DFT results

[r2SCAN linear response] Mn3Al5 (I4/mmm), transition: Curie: Weiss constant θ from linear-response J_ij = 105 K